{"compound": "KFeCl₄", "space_group": "P2₁/c", "system": "spin-restricted", "method": "PBE0", "remark": "doubtful: the run may have ended in a false, metastable or unconverged electronic or spin state", "computed bandgap [eV]": 3.2}